Simulation summary

compound	case	method	remark	E(+2/+1) − E$_{V}$, with E$_{V}$ of ZnO [eV]	E(+1/0) − E$_{V}$, with E$_{V}$ of ZnO [eV]
Sn on Zn's site near the interface of amorphous Al2O3 on ZnO(11-20)	z = 2.3 Å into ZnO, with z = 0 at interface 1	TASK	one site in one model; a metastable level in HSE06; the same calculation in HSE06 missed its lab check	2.05	1.59